Calculated properties

MnZn12 in Im-3 by SevenNet-l3i5 (machine-learned potential) (remark: without LO-TO splitting) -> highest Γ-point phonon frequency 226 cm⁻¹
HfTiS<sub>3</sub>Se in P3m1 by r²SCAN+rVV10 -> lowest optical phonon frequency at Γ (imaginary shown as negative) 26.96 cm⁻¹